{"compound": "amorphous In-Ga-Zn oxide (In:Ga:Zn = 4:1:1)", "system": "O atom (bonded to 3 In and 1 Zn; 3.43 Å from the defect) at interstitial H (charge +1; as a hydroxyl; nearest metals In at 2.5 Å, In at 2.6 Å, In at 2.8 Å, Ga at 3.1 Å and In at 3.1 Å)", "method": "LAK on r²SCAN geometries", "remark": "such values missed their lab check; a learned potential made the glass", "C_Q(¹⁷O) [MHz]": -2.95}
{"compound": "amorphous InGaZnO4 cooled from the melt at 3 K/ps", "system": "O atom (bonded to 1 In, 1 Ga and 2 Zn; 2.67 Å from the defect) at interstitial H (charge -1; as H on metal; nearest metals In at 1.8 Å, Zn at 1.9 Å, Zn at 2.1 Å, Zn at 2.3 Å and In at 3.2 Å)", "method": "r2SCAN", "remark": "such values missed their lab check; a learned potential made the glass; usually not the lowest form at this charge; includes a lasting rearrangement of the glass", "C_Q(¹⁷O) [MHz]": 1.80, "η (EFG)": 0.73}